First-principles data

## TiW₃N₂ in Imm2, No. 44
DFT-PBEsol results
formation energy per atom: -0.62 eV per atom

## CsCl-type AuLi in Pm3̄m, No. 221
DFT-PBE results
formation energy per atom: -0.55 eV per atom

## TiSi₂C₃ in P3m1, No. 156
DFT-PBE results
formation energy per atom: -0.19 eV per atom

## Ti2NiB2 in Cmcm
DFT-PBE results
formation energy per atom: -0.70 eV per atom

## FeVO4 in Cmmm
DFT-PBEsol results
formation energy per atom: -1.92 eV per atom
observed: FeVO4 (P-1): formation enthalpy -277.72 kcal/mol (298 K)

## Ta2CrCN2 in P-6m2
PET-OMat-S (machine-learned potential) results
formation energy per atom: -0.61 eV per atom

## Mo₂S₃Se in P6̄m2, No. 187, P6̄m2 atomic arrangement with 20% mixed pairs
DFT-r2SCAN results
remark: doubtful: it includes the strain energy of another functional's geometry
formation energy per atom: -0.90 eV per atom

## Mg₃ZnS₄ in P3m1, No. 156
TPSS results
remark: doubtful: it includes the strain energy of another functional's geometry
formation energy per atom: -1.31 eV per atom